Computed values

| Crystal | Symmetry | Case | Method | E_strain [meV atom⁻¹] | Uniaxial tensile stress (negative in compression) [GPa] |
|---|---|---|---|---|---|
| trigonal Sn4GeS5Se5 | P3m1, no. 156 | under uniaxial strain of -3% in the [11-20] direction | PET-OMat-S+D3(BJ) (machine-learned potential) | 6.458 | -2.997 |